Computed values

When a neutral Se vacancy (next to 1 Pd and 2 Sn) in PdSnSe4 (C2/m) (36-atom cell, from the pure elements) is calculated with HSE06+D3(BJ) (remark: doubtful: it includes the strain energy of another functional's geometry), the E_f is 1.57 eV.
When a neutral missing Ti atom in Ti₂NbCN₂ (I4/mmm) (30-atom supercell, referenced to the pure elements) is calculated with HSE06 (remark: doubtful: it includes the strain energy of another functional's geometry), the E_f is 3.24 eV.
We ran rVV10 on Zr5Si3N (P63/mcm) and found that its DOS within ~0.4 eV of EF is 0.447 states/eV per atom.
We ran HSE06 on a substitutional N impurity at the S site (4-fold site) in MgTa₂S₄ (Imm2) (1-in-20 replacement) and found that its energy of substitution is 1.16 eV.
When ScAuGa (P6̄m2) is calculated with rev-vdW-DF2, the DOS within ~0.4 eV of EF is 0.521 states/eV per atom.
When a (110) film of LiCl (about 12 Å thick, with Cu for the outermost Li) is calculated with PBEsol, the valence band maximum below the vacuum level is 6.49 eV.
We ran PBEsol on Zr3Te2Se (R32) and found that its bulk modulus B0 is 112 GPa.
We ran vdW-DF-cx on a substitutional Zn impurity at the Ge site (4-fold site) in La₂Ir₄Ge₃Si (C222) (1-in-9 replacement) and found that its DOS within ~0.4 eV of EF is 0.551 states/eV per atom.
We ran HSE06 on ThTa₂O₇ (C2/m) and found that its theoretical maximum bandgap in the neighbourhood of the Fermi energy is 4.272 eV and its theoretical energy gap between occupied and unoccupied states is 4.272 eV.
We ran PBEsol on a (100)-oriented CaMgSi₂P₄ surface (I4̄) (thickness t = 9.5 Å) and found that its average nearest-neighbour interatomic distance is 2.318 angstrom, its slab thickness between the outermost nuclei is 9.415 angstrom and its shortest nearest-neighbor distance is 2.167 angstrom.
When a (10-11) film of Ti3In2 (about 8 Å thick ({411} on the underlying cubic axes), with Tl for the outermost In) is calculated with MGGAC (remark: doubtful), the WF is 4.21 eV.
We ran PBEsol+DMFT on Pt substituting for Fe in FeSi (Pm-3m) (1 in 16) and found that its maximum PM-phase persistent d-shell moment is 0.325 μB and its largest instantaneous d-shell magnetic moment is 1.592 μB.
We ran HSE06 on a (001)-oriented Au₃Ga₂Al surface (Pmmn) (thickness t = 15.7 Å) (remark: doubtful: it includes the strain energy of another functional's geometry) and found that its surface formation energy is 0.80 J/m².
When a (112̄0)-oriented TiV₃C₂P₂ surface (P3m1) (thickness t = 6.1 Å) is calculated with LDA, the theoretical band gap Eg is 0.00 eV.
When Ge substituting for Si in WSi (P4/nmm) (1 in 16) is calculated with LDA, the DOS within ~0.4 eV of EF is 0.288 states/eV per atom.
We ran BEEF-vdW on Y₅RuCu₄ (P4/mmm) (remark: doubtful: it includes the strain energy of another functional's geometry) and found that its formation energy per atom is -0.30 eV/atom.
We ran r2SCAN on the (101) surface of YCu4Al2 (I4/mmm) (4.0 Å film) and found that its surface formation energy is 1.64 J/m².
When the (101) surface of ScTa2Ga4 (I4/mmm) (4.2 Å film) is calculated with r2SCAN-L (remark: doubtful: it includes the strain energy of another functional's geometry), the surface formation energy is 1.45 J/m².
When a substitutional Cl impurity at the S site (next to 1 Ag and 3 Ni) in Ni₆AgS₈ (R3̄) (1-in-16 replacement) is calculated with r2SCAN+SOC (remark: doubtful: it includes the strain energy of another functional's geometry), the energy of substitution is -0.04 eV.
We ran r2SCAN+rVV10 on a (001)-oriented Pt₆Ni₅P surface (Immm) (thickness t = 17.2 Å) and found that its DOS within ~0.2 eV of EF is 0.971 states/eV per atom, its spin polarization near EF is -57.67 % and its maximum spin magnetic moment on a single atom is 1.032 μB.
When a (112̄0)-oriented PdNi₅ surface (P3̄m1) (thickness t = 7.6 Å) is calculated with HSE06 (remark: doubtful: it includes the strain energy of another functional's geometry), the surface formation energy is 1.53 J/m².
When Pb substituting for Sn in Ag2MnSnS4 (I-4) (1 in 4) is calculated with GW (G0W0 from r2SCAN), the theoretical maximum bandgap in the neighbourhood of the Fermi energy is 0.763 eV and the theoretical energy gap between occupied and unoccupied states is 0.763 eV. Measurements on undoped Ag2MnSnS4 (monoclinic) find a band gap of 2.0 eV.
We ran PBEsol on a (100)-oriented Co₂NiB surface (I4̄) (thickness t = 8.4 Å) and found that its total magnetic moment per atom is 0.66 μB per atom.
We ran PBEsol on HgSb₂Se₂Cl₂ (C2/m) and found that its conduction-band effective mass is 0.15 m_0.